Computed values

- Sc₂GeSe (space group R-3m, No. 166), V_Se×, 28-atom supercell, elemental reference states: HSE06 (remark: doubtful: it includes the strain energy of another functional's geometry) formation energy E_f 4.58 eV
- Ta₂Te₂Se, V_Te× (site 1 of 2) in a sheet, 30-atom supercell, elemental reference states: r²SCAN+SOC (remark: doubtful: it includes the strain energy of another functional's geometry) formation energy E_f 2.63 eV
- Ag₄Al₃ intermetallic (space group R3, No. 146), V_Ag× (site 2 of 2), 28-atom supercell, Ag-rich conditions: r2SCAN formation energy E_f 0.57 eV
- Sb8Se3 (space group C2/m), neutral Sb vacancy (site 3 of 4), 44-atom cell, Se-rich: r²SCAN+rVV10 (remark: doubtful: it includes the strain energy of another functional's geometry) formation energy E_f 0.13 eV
- zirconium platinum silicide Zr₂PtSi₂ (space group Immm, No. 71), Pt_Si×, 35-atom supercell, elemental reference states: r2SCAN formation energy E_f 0.45 eV
- ordered MoS₁.₅Se₀.₅ (space group Pmc2₁, No. 26), V_S× (site 2 of 3), 24-atom supercell, elemental reference states: r²SCAN+D3(BJ) formation energy E_f 3.43 eV
- KSb₄F₁₃ (space group I-4, No. 82), V_Sb×, 36-atom supercell, elemental reference states: LDA (remark: doubtful: it includes the strain energy of another functional's geometry) formation energy E_f 4.99 eV
- Sr2Au3AgGa4 (space group P-4m2), neutral Sr vacancy, 30-atom cell, from the pure elements: HSE06 (remark: doubtful: it includes the strain energy of another functional's geometry) formation energy E_f 3.17 eV
- Cd2Zn5Te7 (space group R3m), neutral Te vacancy (site 2 of 7), 42-atom cell, from the pure elements: rev-vdW-DF2 (remark: doubtful: it includes the strain energy of another functional's geometry) formation energy E_f 2.81 eV
- barium nickel germanide BaNi₃Ge₂ (space group P6₃/mmc, No. 194), Ge_Ni× (12-fold site), 36-atom supercell, elemental reference states: PBEsol formation energy E_f 0.12 eV
- ordered Sn₀.₁₂₅Si₀.₃₇₅Ge₀.₅ (space group Pm, No. 6), V_Si× (site 1 of 6), 32-atom supercell, elemental reference states: r2SCAN (remark: doubtful) formation energy E_f 2.27 eV
- Ta₅Al₃ intermetallic (space group Fmmm, No. 69), V_Ta× (11-fold site), 32-atom supercell, Al-rich conditions: PBEsol formation energy E_f 2.57 eV
- SrCu2SnSb2 (space group P-3m1), neutral Cu vacancy, 24-atom cell, from the pure elements: HSE06 (remark: doubtful: it includes the strain energy of another functional's geometry) formation energy E_f 0.39 eV
- cobalt zinc tin oxide CoZnSnO₄ (space group Imma, No. 74), V_Co×, 28-atom supercell, elemental reference states: PBEsol (remark: doubtful) formation energy E_f -0.44 eV
- antiperovskite Co₃PdN, Hᵢ×, 35-atom supercell, elemental reference states: PBEsol formation energy E_f -0.15 eV
- β-LiSn (space group I41/amd), neutral Sn vacancy (site 1 of 2), 24-atom cell, Li-rich: LDA (remark: doubtful: it includes the strain energy of another functional's geometry) formation energy E_f 0.57 eV
- Ta2Nb2TiC5 (space group R3m), neutral C vacancy (next to 3 Nb and 3 Ti), 40-atom cell, from the pure elements: r2SCAN formation energy E_f 0.87 eV
- zirconium titanium carbide ZrTi₅C₆ (space group P-3m1, No. 164), V_C× (site 2 of 3), 48-atom supercell, elemental reference states: PET-OMAD-S (machine-learned potential) formation energy E_f 0.94 eV
- TiNbW2N4 (space group Amm2), neutral W vacancy (site 2 of 2), 24-atom cell, from the pure elements: r²SCAN+SOC (remark: doubtful: it includes the strain energy of another functional's geometry) formation energy E_f 0.30 eV
- titanium tantalum niobium carbide TiTa₂NbC₄ (space group P4/mmm, No. 123), Nb_Ta×, 32-atom supercell, elemental reference states: PBEsol formation energy E_f 0.16 eV
- CuGaCl₂I₂ (space group P1, No. 1), V_Ga×, 36-atom supercell, elemental reference states: r2SCAN formation energy E_f 3.84 eV
- calcium nickel aluminum silicide Ca₂Ni₃AlSi₄ (space group P-4m2, No. 115), V_Ni× (5-fold site), 30-atom supercell, elemental reference states: PBEsol formation energy E_f 1.95 eV
- Zr₆PdSn₂ intermetallic (space group P31m, No. 157), V_Sn×, 27-atom supercell, elemental reference states: PBEsol formation energy E_f 3.93 eV
- Sr₂Au₃ZnGa₄ intermetallic (space group P-4m2, No. 115), V_Sr×, 40-atom supercell, elemental reference states: PBEsol formation energy E_f 3.49 eV